First-principles data

an independent-particle absorption spectrum with spin-orbit coupling (r2SCAN, with HSE06's shift) predicts that Pb8Ti15TcO39N (space group Cm) (gap: HSE06, wavelength: 589, thickness: 500) has a calculated SOC-included offset of the absorption edge above E$_g$ of 0.01 eV, a refractive index at 589 nm including spin-orbit coupling of 2.28 and a birefringence Δn at 589 nm including spin-orbit coupling of 0.109.
an independent-particle absorption spectrum with spin-orbit coupling (r2SCAN, with HSE06's shift) gives wurtzite BeTe (space group P63mc) (gap: HSE06, wavelength: 498, thickness: 500) a calculated SOC-included offset of the absorption edge above E$_g$ of 1.24 eV, a refractive index at 498 nm including spin-orbit coupling of 2.82 and a birefringence Δn at 498 nm including spin-orbit coupling of 0.049.